DFT results

PET-OMAD-S (machine-learned potential) gives Sn3GePb3 [Cm, #8] a lowest q = 0 optical phonon frequency ν_opt (minus sign if imaginary) of 17.20 cm-1.